DFT results

Crystal, Symmetry, Case, Functional, Remark, Result
CrRu2Zn, P4/mmm, "Mg substituting for Zn, 25% Mg", r²SCAN-L, -, average DOS within approximately ±0.4 eV of the Fermi level 0.857 states/eV per atom
HfZr3SeTe7, Pm, "arsenic-for-tellurium substitution (As_Te) (site 5 of 7), 1/14 substitution", HISS, -, average DOS within approximately ±0.4 eV of the Fermi level 0.154 states/eV per atom
Hf3Ni2Si4, C2/m, -, r²SCAN-L, -, calculated band-gap energy 0.0 eV
Ta3Mo4, R-3m, "(0001) slab, t_film = 6.5 Å", r2SCAN, -, surface formation energy 3.7 J/m²
Mg2Hf2SbAs, Cmcm, -, PBEsol, -, atomic volume 21 A^3/atom
ScInAl2N4, C2/m, -, TM, doubtful, directional harmonic mean hole mass ⟨1/m_h*⟩⁻¹ 0.536 m0
Zr6RhSb2, P31m, "neutral interstitial rhodium (Rh_i), relative to the pure elements, supercell of 27 atoms", optB88-vdW, doubtful: it includes the strain energy of another functional's geometry, defect formation enthalpy ΔH_f 1.3 eV
Zr2PtGe2, P4/mbm, "(100) slab, t_film = 9.8 Å", r2SCAN, -, mean distance to the closest neighbouring atom 2.643 Å; film thickness (nucleus to nucleus) 8.790 Å; minimum atomic pair distance r_min 2.496 Å
BaCu, R-3m, -, r²SCAN+SOC, -, average DOS within approximately ±0.4 eV of the Fermi level 0.770 states/eV per atom
Sc2InN3, P2/m, "germanium-for-indium substitution (Ge_In), 1/4 substitution", r2SCAN, -, ΔE_sub 1.5 eV
NbMo7, R-3m, "neutral Mo-on-Nb antisite, 32-atom cell", r²SCAN+SOC, -, average DOS within approximately ±0.4 eV of the Fermi level 0.533 states/eV per atom
Mo4STe7, P1, "neutral tellurium vacancy defect (Vac_Te) (site 7 of 7), relative to the pure elements, supercell of 24 atoms", HSE06, doubtful: it includes the strain energy of another functional's geometry, defect formation enthalpy ΔH_f 2.8 eV
Cd5ZnSTe5, P3m1, "copper-for-cadmium substitution (Cu_Cd) (site 4 of 5), 1/15 substitution", HSEsol, -, calculated widest band gap in the vicinity of the Fermi level 1.248 eV; calculated E_LUMO − E_HOMO 0.000 eV
Hf3C2, R-3m, -, r²SCAN+SOC, doubtful: it includes the strain energy of another functional's geometry, formation energy from the elements -0.9 eV per atom
SnGe2Si9, Cm, "neutral interstitial tin (Sn_i), relative to the pure elements, supercell of 36 atoms", r2SCAN, -, defect formation enthalpy ΔH_f 4.3 eV
Ti4AuC2As, P-6m2, "silver-for-gold substitution (Ag_Au), 1/4 substitution", r²SCAN+SOC, -, ΔE_sub 0.9 eV